DFT results

antipolar orthorhombic (Pbca) ZrO2 with La on 6.25% of the cation sites and compensating vacancies on 1.56% of the O sites, clamped to the polar phase's (001) plane at 0% biaxial strain, in its own lowest orientation, one quasi-random Zr30La2O63 cell | r2SCAN+rVV10 | Bader charge of La (average): 2.14 e | Bader charge of Zr (average): 2.68 e | Bader charge of O (average): -1.35 e
Ir(Me-amd)(CO)2 adsorbed on Ir(111) precovered with 11.2 Al per nm², 1.61 nm² cell, Me-amd: N,N'-dimethylacetamidinate | r2SCAN+rVV10//rev-vdW-DF2 (remark: the same calculation in rev-vdW-DF2 missed its lab check on clean surfaces; the surface itself rearranges; an adsorbed state may be short-lived; the search may have missed a lower arrangement of the layer) | adsorption energy E_ads (negative = bound): -4.65 eV
C diffusion along the bcc Mo Σ3[1-10](111) STGB | PBEsol (remark: the same calculation in r2SCAN missed its lab check) | energy of substitutional C relative to the lowest-energy C configuration there: 1.17 eV | energy of the C interstitial relative to the lowest-energy C configuration there: 0.00 eV
Cl on O's site in amorphous In-Ga oxide (In:Ga = 2:1), at an O site originally bonded to Ga at 1.87 Å, Ga at 1.89 Å, In at 2.41 Å, In at 2.47 Å | r2SCAN (remark: a learned potential made the glass; not checked against measurements; one site in one model; includes a lasting rearrangement of the glass) | ΔE for filling V_O with ½Cl2 (q = +2 → +1, EF = E_CBM, negative if favorable): -1.45 eV
β-Si3N4(0001) functionalized with NH2 at 6.0/nm² and NH at 6.0/nm², band of the Si-N stretch of NH2 bonded to Si (mixed with the motion of the slab's own bonds; 6 modes per cell) at the reacting site before the step N-MoF5* + NH3 → N-MoF4(NH2)* + HF (earlier: MoF6 binds at N-H and loses F as HF; one surface proton had also moved), cell covering 1.5 square nanometres | rev-vdW-DF2 | d_avg of the bonds involved in the stretching mode: 1.726 Å
reaction Ru(Me-amd)2(CO)2* + H* → Ru(Me-amd)(CO)2* + HMe-amd* on Ru(0001) precovered with 10.1 H per nm², 1.59 nm² cell, HMe-amd: N,N'-dimethylacetamidine, Me-amd: N,N'-dimethylacetamidinate | harmonic transition-state theory on optB88-vdW//rev-vdW-DF2 (remark: the same calculation in rev-vdW-DF2 missed its lab check on clean surfaces' barriers; the search may have missed a lower arrangement of the layer; the barrier may be too low, as DFT didn't follow the whole path; may be too fast, as any rise to the separated fragments isn't counted) | log10 of the site-normalized forward rate constant in s⁻¹ at unit coverages, 200 °C: 1.1 | log10 of the site-normalized forward rate constant in s⁻¹ at unit coverages, 300 °C: 3.6 | log10 of the site-normalized forward rate constant in s⁻¹ at unit coverages, 400 °C: 5.4
(101)-oriented alpha-cristobalite SiO2 with 4.9 Q3 Si-OH surface sites per nm², band of the O-H stretch of hydrogen-bonded OH bonded to Si (the lower in wavenumber of 2 such; one mode per cell) at the reacting site after the step Ru(chd)(CO)3 → Ru(chd)(CO)2* + CO (chd = 1,3-cyclohexadiene), cell covering 1.6 square nanometres | PBEsol (remark: not checked against measurements; the product may have lower forms) | IIR per cell (E ⊥ surface): 240 km/mol
amorphous phase of In-Ga-Zn-O with 1:1:2 cation stoichiometry, Ga atom (bonded to 4 O; 3.04 Å from the defect) at an O vacancy (charge +2; the missing O was bonded to 1 Ga and 2 Zn; nearest metals Zn at 2.4 Å, Zn at 2.5 Å, Ga at 3.0 Å, Zn at 3.1 Å and Ga at 3.3 Å) | HSE06 on r2SCAN geometries (remark: such values missed their lab check; a learned potential made the glass; the sign means little, as η is near 1) | quadrupole interaction constant C_Q of the ⁷¹Ga nucleus: 18.6 MHz
ZrC in Fm-3m, #225, osmium replacing zirconium | RPBE on r2SCAN geometries (remark: not checked against measurements) | defect formation energy of dissolved Os, chemical potentials fixed by bulk Os and bulk Zr: 4.18 eV
HfZrO4 in Pc, #7, lanthanum replacing zirconium, M_tot = 1 μ_B at q = 0, M_tot = 0 μ_B at q = -1 | HSE06 (remark: the same atoms are lower as another defect; from an extrapolated curve; such values missed their lab check) | E_rel (q = 0, from the q = -1 geometry): 1.09 eV | HR factor, q = 0, starting at the q = -1 geometry: 28
zinc-blende CdTe in F-43m, Pd on Cd's site, net spin 2 μB at charge 0 and 1 μB at charge -1 | r2SCAN | generalized coordinate change ΔQ, charge states 0/-1: 4.86 amu^½ Å | largest atomic displacement between the 0 and -1 charge states: 0.13 Å
amorphous phase of In-Ga-Zn-O with 3:2:1 cation stoichiometry, O atom (of a hydroxyl; neighbours In at 2.11 Å (which has 5 O), Ga at 2.15 Å (5 O), In at 2.33 Å (6 O); H at 0.982 Å; 0.98 Å from the defect) at interstitial H (charge -1; as a hydroxyl; nearest metals Ga at 2.4 Å, Ga at 2.5 Å, In at 2.6 Å, In at 2.9 Å and Ga at 3.3 Å) | r2SCAN (remark: not checked against measurements; a learned potential made the glass; metals trap two of the electrons, and in HSE06 such forms are almost never as stable as charge +1; without the cell's charged background, about 0.2 eV higher per unit of positive charge; with the core hole its sign may differ) | initial-state O 1s core-level shift (CLS) from the mean O binding energy in the defect-free film: 0.82 eV | initial-state O 1s core-level shift (CLS) from the same atom's binding energy in the pristine structure: 1.01 eV
bare Si0.5Ge0.5(100), with buckled dimers (p(2×2)), F atom (in F3S; bonded to S; F-S 1.60 Å) of reacted SF6 (split into F3S (on Ge), F (on Ge) and 2 × F (on Si)), coverage 0.82 per nm² | r2SCAN ΔSCF on r2SCAN+rVV10 geometries (remark: its lab check passed, but had no case like this; one random arrangement of the alloy; other products may be lower; less sure, as electrons probably drifted into a level that the hole pulls down) | F 1s binding energy (referenced to the vacuum level of the adsorbate-free surface, calibrated to one measured line): 691.05 eV
ZnTe in F-43m, Cl on Te's site, in its lowest form at each charge | HSE06 (remark: not checked against measurements) | lowest eigenvalue of the elastic dipole tensor in charge state +1, with the Fermi level at the VBM (positive for lattice expansion): 0.0 eV | middle of the three eigenvalues of the elastic dipole P, charge state q = +1, Fermi level pinned at the VBM, P > 0 for expansion: 0.0 eV | maximum principal elastic dipole, charge +1, EF − E_VBM = 0 (positive for expansion): 3.0 eV
rhombohedral Bi2Se3, palladium interstitial | r2SCAN+rVV10 (remark: this charge state isn't settled) | nearest-neighbor Pd-Se distance (charge state +2): 2.67 Å
reaction CH3* → CH2* + H* on Al-terminated Al3Ta(110) precovered with 8.6 CH3 per nm², 1.4 nm² of surface per periodic cell | harmonic transition-state theory on r2SCAN+rVV10//rev-vdW-DF2 (remark: the same calculation in rev-vdW-DF2 missed its lab check on clean surfaces' barriers; the layer has a lower arrangement that the search missed; the layer rearranges into a higher form than its reference, and a lower one may exist; a lower path, on which other bonds change too, may exist; the barrier may be too low, as DFT didn't follow the whole path) | log10 kf(200 °C) in s⁻¹: 5.8 | log10 kf(300 °C) in s⁻¹: 7.0 | log10 kf(400 °C) in s⁻¹: 7.9
Y segregant at the Al-terminated Mo(110)/α-Al2O3(0001) coincidence interface, one impurity atom per 0.77 nm², near-coincidence match of 11:4 surface cells, in-plane rotation 7.1°, misfit accommodated by straining Al2O3 2.4% and -3.9% | PBEsol (remark: not checked against measurements; an idealized interface, with no sites tried inside the Al2O3; the cell's two interfaces act on each other across the thin layer) | lowest segregation energy, referenced to a substitutional site in bulk Mo (negative values favour segregation): -3.17 eV
GaAs, magnesium replacing gallium adjacent to oxygen replacing arsenic, energetically preferred configuration in each charge state | HSE06 | lowest eigenvalue of the elastic dipole tensor in charge state -2, with the Fermi level at the VBM (positive for lattice expansion): -11.3 eV | middle of the three eigenvalues of the elastic dipole P, charge state q = -2, Fermi level pinned at the VBM, P > 0 for expansion: -10.5 eV | maximum principal elastic dipole, charge -2, EF − E_VBM = 0 (positive for expansion): 2.6 eV
chlorine substituting for oxygen in amorphous gallium zinc oxide with Ga:Zn = 1:2, O site, originally CN = 3 with r(O–Ga) = 1.86, 1.88 Å and r(O–Zn) = 1.96 Å | r2SCAN (remark: a learned potential made the glass; not checked against measurements; one site in one model; includes a lasting rearrangement of the glass) | ΔE for filling V_O with ½Cl2 (q = 0 → +1, EF = E_CBM, negative if favorable): -2.26 eV | ΔE for filling V_O with ½Cl2 (q = +2 → +1, EF = E_CBM, negative if favorable): -2.75 eV
amorphous phase of In-Ga-Zn-O with 3:1:1 cation stoichiometry, In atom (bonded to 6 O; 3.97 Å from the defect) at an O vacancy (charge +2; the missing O was bonded to 4 In; nearest metals In at 2.2 Å, In at 2.4 Å, In at 2.5 Å, In at 2.8 Å and Zn at 3.3 Å) | HSE06 on r2SCAN geometries (remark: such values missed their lab check, which had only other elements; a learned potential made the glass; includes a lasting rearrangement of the glass) | C_Q(¹¹⁵In): 103 MHz
monoclinic Ga2O3, sulfur replacing oxygen adjacent to sulfur replacing oxygen, charge +1, spin 1/2, on the O site with 3 Ga at a mean 1.91 Å and the O site with 3 Ga at a mean 1.91 Å, about Ci symmetry, nucleus: S with 3 Ga at 2.22 to 2.36 Å and 1 S at 2.44 Å, part of the defect and with the most spin, mean of 2 alike | DD-PBE0 on HSE06 geometries (remark: this charge is never the stable one; the isotropic part lacks core polarization) | isotropic hyperfine parameter a for ³³S: 117 MHz | ³³S anisotropic hf interaction constant b (A_parallel = a_iso + 2b): 37.9 MHz
amorphous In-Ga-Zn oxide (In:Ga:Zn = 1:2:1), O atom (neighbours Ga at 1.85 Å (which has 3 O), Zn at 1.90 Å (4 O), In at 2.05 Å (5 O); 3.2 Å from the defect) at an O vacancy holding one H (charge 0; as H on metal; the missing O was bonded to 2 Ga and 1 Zn; nearest metals Zn at 1.7 Å, Ga at 1.9 Å, Ga at 1.9 Å, Ga at 3.1 Å and Zn at 3.3 Å) | LAK on r2SCAN geometries (remark: not checked against measurements; a learned potential made the glass; it may ionize in a larger cell; this form is never the stable one in HSE06) | isotropic hyperfine interaction constant of the ¹⁷O nucleus: -91.0 MHz | smallest-magnitude principal value of the ¹⁷O hyperfine tensor: -80.0 MHz | ¹⁷O hyperfine principal value (intermediate in magnitude): -81.0 MHz | largest-magnitude principal value of the ¹⁷O hyperfine tensor: -111 MHz
rutile GeO2 in P4_2/mnm, #136, potassium replacing germanium | r2SCAN with HSE06 band edges + a polaron self-interaction correction (remark: the host's gap may be too narrow; the carriers probably lie mostly on the host's atoms) | triple acceptor level (2-/3-) above Ev: 2.37 eV | triple acceptor level (2-/3-) below Ec: 1.39 eV
BN in F-43m, #216, silicon replacing boron adjacent to silicon replacing boron, charge +1, spin 1/2, about C2v symmetry, nucleus: N with 2 B at 1.52 Å and 2 Si at 1.71 Å, 1.71 Å from the atom with the most spin | r2SCAN on HSE06 geometries | ¹⁴N nuclear quadrupole coupling constant: -0.96 MHz | Voronoi atomic spin population ρ: 0.088 electrons
pristine (-111) facet of m-ZrO2, Cl atom (bonded to 2 Zr of the surface) of reacted SiMe2Cl2 (split into C2H6ClSi (on O and Zr) and Cl (on Zr)), adsorbed at an areal density of 0.75/nm² | r2SCAN ΔSCF on r2SCAN+rVV10 geometries (remark: not checked against measurements; other products may be lower) | core-level Cl 2p3/2 binding-energy shift (relative to Cl bonded to Si in gaseous SiMe2Cl2): -2.47 eV | initial-state part of the Cl 2p3/2 shift (relative to Cl bonded to Si in gaseous SiMe2Cl2): -0.72 eV | final-state (screening) part of the Cl 2p3/2 shift (relative to Cl bonded to Si in gaseous SiMe2Cl2): -1.75 eV
SiHCl3 on Si-terminated TaSi2(10-12) with 7.9 Br atoms per nm² preadsorbed, 1.53 nm² of surface per periodic cell | r2SCAN+rVV10//rev-vdW-DF2 (remark: the same calculation in rev-vdW-DF2 missed its lab check on clean surfaces; the surface itself rearranges; an adsorbed state may be short-lived; the layer has a lower arrangement that the search missed; may include a further rebuilding of the surface) | adsorption energy penalty vs. the clean surface (positive = weaker binding): 0.04 eV
amorphous In-Ga-O with In:Ga = 1:2, O atom (bonded to 3 Ga; 2.89 Å from the defect) at an O vacancy holding one H (charge -1; as H on metal; the missing O was bonded to 3 Ga; nearest metals Ga at 1.6 Å, In at 2.2 Å, Ga at 2.3 Å, Ga at 2.9 Å and Ga at 3.4 Å) | r2SCAN (remark: such values missed their lab check; a learned potential made the glass; metals trap two of the electrons, and in HSE06 such forms are almost never as stable as charge +1) | ¹⁷O quadrupole coupling constant (C_Q): 5.25 MHz | electric field gradient asymmetry parameter: 0.74
gaseous MgCp(OtBu)⁺, doublet, cation of: (tert-butoxo)(cyclopentadienyl)magnesium | ωB97X-D3(BJ) | shortest centre–ligand Mg–C bond distance: 2.238 Å | maximum centre-to-ligand Mg–C distance: 2.252 Å | Mg–O separation: 1.959 Å | Cp–Mg–O bond angle: 172 deg
InN, platinum interstitial | r2SCAN (remark: the spin is unsure; a lower state may be missing) | no. of unpaired e⁻ (charge +2): 0.0 | no. of unpaired e⁻ (charge +1): 1 | μ_Pt in the PAW sphere at defect charge state q = +1: 0.31 μ_B
P on the Ni sublattice at the coincidence-matched interface of Si-terminated NiSi2(111) and Ti-terminated TiN(111), one impurity atom per 0.88 nm², near-coincidence match of 7:12 surface cells, in-plane rotation 10.9°, misfit accommodated by straining TiN -2.8% and -2.8% | PBEsol (remark: not checked against measurements; an idealized interface, with no sites tried inside the TiN) | segregation energy at the most stable site, relative to a substitutional site in bulk NiSi2 (negative = favorable segregation): -1.61 eV
bare monoclinic HfO2(001), Mo atom (bonded to 6 F, and to O of the surface) of intact adsorbed MoF6, coverage 0.95 per nm² | r2SCAN+rVV10 (remark: the surface is metastable, as it has a lower form; partly dissociated, with a bond stretched by over 18%; at best metastable, as a reacted form is lower; a bond of the surface opens) | minimum Mo–F bond length: 1.81 Å | maximum bond distance r_max(Mo–F): 2.21 Å | bond length between adsorbate Mo and surface O: 1.79 Å | height along the surface normal, measured from the adsorbate-free slab's topmost heavy atom: 1.5 Å
Si in Fd-3m, interstitial H at the Frank partial of vacancy type, Burgers vector 1/3⟨111⟩, line along ⟨110⟩, fault plane (111), core structure: 5/7 ring, with every atom fourfold, one defect per 15.4 Å of line | dielectric-dependent r2SCAN hybrid on r2SCAN geometries (remark: the same calculation in r2SCAN missed its lab check) | defect–dislocation interaction energy at EF = Eg/2 above the VBM, attraction counted as positive, charge 0 at the core and +1 in bulk: 0.84 eV